r2SCAN run on HfZr4C5 (I4/mmm), (110) surface, 7.0 Å film finished: average DOS within approximately ±0.2 eV of the Fermi level = 0.138 states/eV per atom